| formula | space group | method | result |
|---|---|---|---|
| Cr1 O4 Zn1 | Cmcm | DFT-r2SCAN | Zn root mean square displacement (1D RMSD) at 0 K 0.044 Å; Cr root mean square displacement (1D RMSD) at 0 K 0.038 Å; O root mean square displacement (1D RMSD) at 0 K 0.060 Å |
| K1 Na1 O5 Pr1 Ta1 | P4/nmm | DFT-r2SCAN | K root mean square displacement (1D RMSD) at 0 K 0.069 Å; Na root mean square displacement (1D RMSD) at 0 K 0.059 Å; Pr root mean square displacement (1D RMSD) at 0 K 0.033 Å; Ta root mean square displacement (1D RMSD) at 0 K 0.029 Å; O root mean square displacement (1D RMSD) at 0 K 0.059 Å |
| BaB6 | Pm-3m | DFT-r2SCAN | Ba root mean square displacement (1D RMSD) at 0 K 0.033 Å; B root mean square displacement (1D RMSD) at 0 K 0.052 Å |
| Al4GeO8 | C2/m | DFT-r2SCAN | Al root mean square displacement (1D RMSD) at 0 K 0.042 Å; Ge root mean square displacement (1D RMSD) at 0 K 0.032 Å; O root mean square displacement (1D RMSD) at 0 K 0.050 Å |
| ZnMn3O7·3H2O | R-3 | r²SCAN+U+rVV10 | Zn root mean square displacement (1D RMSD) at 0 K 0.044 Å; Mn root mean square displacement (1D RMSD) at 0 K 0.035 Å; O root mean square displacement (1D RMSD) at 0 K 0.057 Å; H root mean square displacement (1D RMSD) at 0 K 0.157 Å |
| Ba1 C1 I1 N1 O1 | Pnma | DFT-r2SCAN | Ba root mean square displacement (1D RMSD) at 0 K 0.042 Å; C root mean square displacement (1D RMSD) at 0 K 0.066 Å; O root mean square displacement (1D RMSD) at 0 K 0.075 Å; N root mean square displacement (1D RMSD) at 0 K 0.074 Å; I root mean square displacement (1D RMSD) at 0 K 0.047 Å |
| In1 O6 Pt1 Sr2 | P2_1/c | DFT-r2SCAN | Sr root mean square displacement (1D RMSD) at 0 K 0.041 Å; Pt root mean square displacement (1D RMSD) at 0 K 0.025 Å; In root mean square displacement (1D RMSD) at 0 K 0.032 Å; O root mean square displacement (1D RMSD) at 0 K 0.060 Å |
| AlB2-type BaGa2 | P6/mmm | DFT-r2SCAN | Ba root mean square displacement (1D RMSD) at 0 K 0.043 Å; Ga root mean square displacement (1D RMSD) at 0 K 0.048 Å |